DFT results

Within PET-OMat-S (machine-learned potential), Cd1 Hg1 Te2 in R3m is found to have a minimum optical phonon frequency ω_min at the Γ point (imaginary modes negative) of 24.10 cm^-1.
Hf1 Mo1 N2 in P-6m2 was studied in PET-OMat-S (machine-learned potential), where its minimum optical phonon frequency ω_min at the Γ point (imaginary modes negative) equals 122.5 cm^-1.
A two-dimensional crystal of Se1 Sn1 (fixed GeSe cell) was studied in PET-OMat-S (machine-learned potential), where its minimum optical phonon frequency ω_min at the Γ point (imaginary modes negative) equals 26.42 cm^-1.
Within GFN1-xTB (tight binding), Al3 As1 Ga3 P5 in P1 is found to have a minimum optical phonon frequency ω_min at the Γ point (imaginary modes negative) of 85.26 cm^-1.
Si1 Sn1 in P63mc (+0.5% isotropic strain within the (0001) plane) was studied in CHGNet 0.3.0 (machine-learned potential), where its minimum optical phonon frequency ω_min at the Γ point (imaginary modes negative) equals 61.31 cm^-1.
TiSnS4 in P-3m1 was studied in MACE-MPA-0+D3(BJ) (machine-learned potential), where its minimum optical phonon frequency ω_min at the Γ point (imaginary modes negative) equals 37.28 cm^-1.
Within DFT (PBEsol), Ag1 O3 W1 in Pm-3m is found to have a minimum optical phonon frequency ω_min at the Γ point (imaginary modes negative) of 77.21 cm^-1.
Within PET-OMat-S (machine-learned potential), Al1 Ta1 in P4/mmm (+2% [001] uniaxial strain, lateral dimensions fixed) is found to have a minimum optical phonon frequency ω_min at the Γ point (imaginary modes negative) of 197.1 cm^-1.
Within MACE-MPA-0+D3(BJ) (machine-learned potential), Cu2InGaO4 in P-3m1 (+1% uniaxial strain along [0001]) is found to have a minimum optical phonon frequency ω_min at the Γ point (imaginary modes negative) of 44.14 cm^-1.
Within DFT (PBEsol), Mg5ZnO6 in Cmmm (-1% biaxial strain in the (001) plane) is found to have a minimum optical phonon frequency ω_min at the Γ point (imaginary modes negative) of 165.6 cm^-1, an ε_∞ (isotropic average) of 3.479 and a n_∞ (orientational average) of 1.865.
C6 Si5 Sn1 in P3m1 was studied in DFT (PBE), where its minimum optical phonon frequency ω_min at the Γ point (imaginary modes negative) equals 93.69 cm^-1.
Within PET-OMat-S (machine-learned potential), B2 Co1 Ni1 in I-4m2 is found to have a minimum optical phonon frequency ω_min at the Γ point (imaginary modes negative) of 154.5 cm^-1.